Calculated properties

1. Ti2STe2Se, 2D sheet: LDA (remark: doubtful: the cell and its end members may not have kept one structure) enthalpy of mixing from the two-dimensional end members Ti2SSe3 and Ti2STe3 of the same structure type 3.088 meV atom⁻¹